Computed values

the gas-phase reaction Al(OtBu)3 → Al(OtBu)2 + OtBu by a collision-limit estimate on CCSD(T)//PBE0-D3(BJ) (remark: not checked against measurements) -> log₁₀ of the upper-bound high-pressure-limit rate coefficient in s⁻¹ at 200 °C -33.9, log₁₀ of the upper-bound high-pressure-limit rate coefficient in s⁻¹ at 300 °C -24.2, log₁₀ of the upper-bound high-pressure-limit rate coefficient in s⁻¹ at 400 °C -17.4
gaseous [B(NEt2)3]2 by PBE0-D3(BJ) -> dipole moment 0.22 D, HOMO eigenvalue -5.72 eV, calculated E_gap (HOMO-LUMO) 5.43 eV, ZPE 2238.0 kJ mol⁻¹, molar entropy under standard conditions of pressure, 298 K 1014 J/(mol K), harmonic frequency of the mode with the highest IR intensity 1466 cm⁻¹
HfZrO4 in Pc, Ti migration by the interstitial mechanism, an ordered alloy, path: the lowest for long-range travel along one line, charge +2 by HSE06 hybrid DFT (remark: depends on the cell's size; a change of spin could lower the barrier; not checked against measurements) -> activation energy for migration 2.93 eV
SiI₃CH₃/t-MoSi₂(112) (Si-terminated) by optB88-vdW//rev-vdW-DF2 (remark: the same calculation in rev-vdW-DF2 missed its lab check) -> chemisorption or physisorption energy (negative if bound) -0.89 eV, formation energy referenced to gas-phase CH₄, SiH₄, HI and H₂ -2.90 eV
dissociative electron capture by CuCl yielding Cu⁻ + Cl in the gas phase by PBE0-D3(BJ)//ωB97X-D3(BJ) (remark: not checked against measurements) -> reaction threshold energy from thermochemistry at 0 K 2.53 eV
interstitial O in non-crystalline In-Ga oxide of metal ratio In:Ga = 1:5, at a site where it rests at charge 0 as a peroxide ion, with O bonded to Ga at 2.00 Å, Ga at 2.02 Å, and O bonded to Ga at 1.86 Å, In at 2.52 Å, Fermi level at the conduction band minimum, against ½O2 by r2SCAN meta-GGA (remark: a learned potential made the glass; not checked against measurements, and a related check on crystals missed; a single hole may be bound too weakly; one site in one model) -> ΔEf (charge -1) 0.02 eV
the product complex of the gas-phase reaction Ru(C6H6)(chd) + Si(O)(OSiH3)3 → Ru(cyclo[CH2CHCHCHCHCH])(C6H6) + Si(OH)(OSiH3)3, doublet; second reactant: a molecular model of a non-bridging oxygen, which is an Si-O radical; surface modeled: silica; chd: 1,3-cyclohexadiene by r2SCAN-D4//ωB97X-D3(BJ) (remark: not checked against measurements) -> H − H(separated reactants) at 298 K -190.6 kJ mol⁻¹
bare GaN(10-10), C atom (in CH3O; bonded to 3 H and O) of reacted MeOH (split into CH3O (on Ga) and H (on N)), coverage 1.01 per nm² by PBEsol ΔSCF on r2SCAN+rVV10 geometries (remark: not checked against measurements; other products may be lower) -> C 1s BE shift referenced to C with 3 H and one O as bonded neighbours in methanol vapour -2.25 eV
Mo(110) with half a monolayer of O adsorbed at three-fold hollows in a (2×1) pattern, Cl atom (in Cl4Ta; bonded to Ta, and to 2 Mo of the surface) of reacted TaCl5 (split into Cl4Ta (on Mo and O) and Cl (on Mo)), adsorbate coverage of 0.89 per nm² by r2SCAN+rVV10 (remark: other products may be lower) -> d_Cl-Ta 2.55 angstrom, d_min(Cl_ads–Mo_surf) 2.55 angstrom, Cl-Mo bond length to surface (max) 2.87 angstrom, vertical distance above the highest heavy atom of the adsorbate-free surface 1.2 angstrom
tetragonal (P42/nmc) Hf0.5Zr0.5O2 with Ti on 12.5% of the cation sites, clamped to the polar phase's (001) plane at 0% biaxial strain, in its own lowest orientation, one quasi-random Hf14Zr14Ti4O64 cell by HSE06 on r2SCAN+rVV10 geometries (remark: not checked against measurements; the tetragonal cell is distorted, and is tetragonal only on average) -> calculated band gap (counting any defect levels) 5.02 eV
amorphous SiO₂ surface with an OH density of 4.1 nm⁻², reaction nPrCOOH → C4H7O2* + H* (by O-H scission, opening one of the surface's Si-O bonds; nPrCOOH = butanoic acid), 1.45 nm² surface unit cell by optB88-vdW//r2SCAN+rVV10 (remark: not checked against measurements; one patch of a glass that a learned potential made; the slab has a lower form) -> ΔE, separated reactants → adsorbed products -0.85 eV
L12 YPt₃, r2SCAN lattice parameters and atomic positions by LAK + Boltzmann transport with a constant mean free path (remark: not checked against measurements) -> three-axis-averaged transverse orbital Δρ/ρ(0) at Bℓ = 100 T nm (ℓ the mean free path) 0.92 %, three-axis-averaged transverse orbital Δρ/ρ(0) at Bℓ = 1000 T nm (ℓ the mean free path) 26 %, orbital contribution to the longitudinal magnetoresistance at Bλ = 100 T nm, averaged over x, y and z 0.55 %, orbital contribution to the longitudinal magnetoresistance at Bλ = 1000 T nm, averaged over x, y and z 24 %
non-crystalline InGaZnO₄, Zn atom (bonded to 5 O; 3.90 Å from the defect) at interstitial H (charge -1; as a hydroxyl; nearest metals Zn at 2.2 Å, Ga at 2.4 Å, Ga at 2.6 Å, In at 2.7 Å and Ga at 3.1 Å) by HSE06 on r2SCAN geometries (remark: such values missed their lab check; a learned potential made the glass; the structure isn't a minimum in HSE06; metals trap two of the electrons, and in HSE06 such forms are almost never as stable as charge +1; includes a lasting rearrangement of the glass) -> ⁶⁷Zn quadrupolar coupling constant C_Q 11.0 MHz
near-interfacial H_i defect in an a-Al₂O₃/a-SiO₂ stack, on the a-SiO₂ side, 3.6 Å from interface 2, bonds: 1 O at charge +1, 1 Si at charge -1 by HSE06 hybrid DFT (remark: one site in one model; this method missed its lab check) -> isotropic 1H hyperfine parameter at the most spin-polarized atom in charge state 0 1456.5 MHz
aqueous conversion of [Al(C5H9NO2)(OH)(H2O)4]²⁺ (octahedral, singlet, ligand bound by 1 carboxyl O, protonated at amine N) to [Al(C5H8NO2)(H2O)4]²⁺ (octahedral, singlet, ligand bound by 1 amine N and 1 carboxyl O), balanced by liquid water; ligand, in any protonation state: L-prolinate by r2SCAN-D4/SMD//B3LYP-D4 with no outer waters (remark: not checked against measurements) -> standard free energy change ΔG° at 25 °C 14.5 kJ mol⁻¹
unsupported (110) nanosheet comprising 4 cationic layers of m-HfO₂ (P21/c), clean slab by r2SCAN+rVV10 (remark: not checked against measurements; the k-mesh can miss a band edge) -> bulk-referenced electron affinity (average of the two surfaces) 1.69 eV